Within rev-vdW-DF2, Ti2Si3C3Sn2 [R3m] is found to have a density of states N(E) averaged over approximately EF ± 0.2 eV of 0.562 states/eV per atom, a spin polarization near the Fermi level of 25.55 % and a largest local magnetic moment (spin contribution) of 0.210 μB.

TiCoSi [P-62m] (biaxial ε∥ = -4.5%, (0001) plane) was studied in DFT (PBE), where its density of states N(E) averaged over approximately EF ± 0.2 eV equals 0.552 states/eV per atom.

Pt3TeSe5 [P3m1] (+0.8% biaxial strain in the (0001) plane) was studied in r2SCAN+D3(BJ) (remark: doubtful), where its density of states N(E) averaged over approximately EF ± 0.2 eV equals 0.307 states/eV per atom.

Within vdW-DF-cx, CuAgB2C2 [P-3m1] is found to have a density of states N(E) averaged over approximately EF ± 0.2 eV of 0.166 states/eV per atom.

SnCSi [C2/m] was studied in DFT-LDA, where its density of states N(E) averaged over approximately EF ± 0.2 eV equals 0.103 states/eV per atom, its VRH shear modulus G equals 74.67 GPa and its E_VRH equals 184.2 GPa.

Within DFT-LDA, Sr2SnRuO6 [I4/m] is found to have a density of states N(E) averaged over approximately EF ± 0.2 eV of 0.480 states/eV per atom, a spin polarization near the Fermi level of -91.94 % and a largest local magnetic moment (spin contribution) of 1.363 μB.

Within r2SCAN meta-GGA, PtNi2 [P-3m1] is found to have a density of states N(E) averaged over approximately EF ± 0.2 eV of 1.167 states/eV per atom, a mean magnitude of the group velocity on the Fermi surface of 3.353 10⁵ m/s, a spin polarization near the Fermi level of -71.64 % and a largest local magnetic moment (spin contribution) of 0.858 μB.

Cu3Au-type AuAg3 was studied in PW91, where its density of states N(E) averaged over approximately EF ± 0.2 eV equals 0.305 states/eV per atom.

SrCaRu2O6 [Imm2] (+2% uniaxial strain along [100], other dimensions held) was studied in DFT (PBEsol), where its density of states N(E) averaged over approximately EF ± 0.2 eV equals 0.541 states/eV per atom, its spin polarization near the Fermi level equals -25.85 %, its largest local magnetic moment (spin contribution) equals 1.252 μB, its E_strain equals 3.482 meV per atom and its applied uniaxial stress (σ > 0 for tension) equals 5.245 GPa.

Within DFT (PBE), BaFe2PbO6 [P4/mmm] (-2.4% biaxial strain in the (001) plane, other dimensions held) is found to have a density of states N(E) averaged over approximately EF ± 0.2 eV of 0.273 states/eV per atom, a spin polarization near the Fermi level of -7.50 %, a largest local magnetic moment (spin contribution) of 2.666 μB and an average in-plane stress (tensile positive) of -9.077 GPa.

Co3PdTe4 [P2/m] (-1.2% biaxial strain in the (100) plane) was studied in DFT (PBE) (remark: doubtful), where its density of states N(E) averaged over approximately EF ± 0.2 eV equals 0.931 states/eV per atom, its E_strain equals 3.286 meV per atom and its average in-plane stress (tensile positive) equals -2.214 GPa.

AsSbSeTe2 [Imm2] was studied in SCAN, where its density of states N(E) averaged over approximately EF ± 0.2 eV equals 0.564 states/eV per atom.